trigonal CoMg6Ge2H7 (space group P-3m1) was studied in r2SCAN meta-GGA, where its D_calc equals 3.00 g cm⁻³ and its crystal binding energy relative to isolated atoms equals 2.65 eV atom⁻¹.